Simulation summary

At the r²SCAN level, YNiAs (P6₃/mmc, no. 194) shows a formation enthalpy of -1.17 eV/atom.
According to r²SCAN, W3TeO12 (P1) has a formation enthalpy of -1.95 eV/atom.